Simulation summary

PBEsol+D3(BJ) predicts that triclinic Cd2Zn4STe5 in P1, #1 has a calculated widest band gap in the vicinity of the Fermi level of 1.026 eV and a calculated highest occupied to lowest unoccupied eigenvalue gap of 1.026 eV.

HSE06 predicts that Se at the As position (site 2 of 2) in rhombohedral Ga7P3As4 in R3, #146 (1 in 8) (remark: doubtful: it includes the strain energy of another functional's geometry) has a ΔE_sub of 0.98 eV.

r²SCAN gives Cr substituting for Cu in delafossite CuGaO2 in R-3m (14.3% Cr) a unit-cell edge length a of 2.967 Å, a unit-cell edge length c of 17.30 Å, a ⟨d⟩ from the doped site to its 2 NNs of 1.962 Å and a volumetric strain based on volume per atom of 0.973 %.

HSE06 predicts that the (10-10) facet of hexagonal Sr2Au3Ga6 in P-62m, #189 (6.8 Å film) has an average DOS within approximately ±0.2 eV of the Fermi level of 0.319 states/eV per atom.

r²SCAN gives Li at the Cu position in tetragonal CuAuSn in I4/mmm, #139 (1 in 10) a ΔE_sub of -1.00 eV.

PBEsol gives the neutral Zn vacancy in tetragonal YSc2Zn in P4mm, #99 (32-atom cell, from the pure elements) an E_f of 1.42 eV.

PBEsol predicts that the neutral O vacancy (site 2 of 5) in monoclinic Mg2AsPO7 in Cm, #8 (55-atom cell) has a calculated widest band gap in the vicinity of the Fermi level of 3.799 eV and a calculated highest occupied to lowest unoccupied eigenvalue gap of 3.799 eV.

DD-RSH-CAM predicts that triclinic Pb3Se2Br2 in P-1, #2 has a calculated energy band gap of 1.85 eV. Measurements on Pb3Se2Br2 (cubic) find a band gap of 1.48 eV.

PBEsol predicts that a sheet of Zr12PS19Te4 has a calculated widest band gap in the vicinity of the Fermi level of 0.534 eV and a calculated highest occupied to lowest unoccupied eigenvalue gap of 0.000 eV.

HSE06 gives La2MoO5 in I4/m a calculated widest band gap in the vicinity of the Fermi level of 1.402 eV, a calculated highest occupied to lowest unoccupied eigenvalue gap of 1.311 eV and a largest local magnetic moment (spin contribution) of 0.385 μ_B.

rev-vdW-DF2 gives the (10-10) facet of hexagonal La2RhAs2 in P6_3/mmc, #194 (11.0 Å film) (remark: doubtful: it includes the strain energy of another functional's geometry) a surface energy of 1.36 J/m^2.

HSE06 gives the (110) facet of tetragonal Ag4CuZn5 in P4/mmm, #123 (6.3 Å film) a work function Φ of 4.40 eV.